formula & symmetry & experiment & theory & result \\
\hline
ordered Sn$_{0.25}$Si$_{0.75}$ & P2$_1$/m & - & DFT-LDA & formation enthalpy 0.15 eV/atom \\
rock salt LiCl & - & band gap 9.4 eV (NaCl structure) & DFT (PBEsol) & calculated E$_g$ 6.37 eV \\